DFT results

[FeCl3(H2O)3] in water, distorted octahedral, sextet / ωB97M-V/SMD//B3LYP-D4 with no outer waters / Fe–Cl Wiberg bond index (min) 0.51 / maximum Fe–Cl Wiberg bond index 0.52 / lowest Fe–O(H2O) WBI 0.15 / largest Fe–water Wiberg bond order 0.16